First-principles data

compound & case & theory & calculated E$_{g}$ [eV] \\
\hline
SnS$_{2}$ (tin sulfide) & 2D sheet, two layers, parallel, S over Sn & PBE+D3(BJ) & 1.4 \\
WS2 & sheet, two layers, turned 180°, S over W & HSE06@PBE & 1.9 \\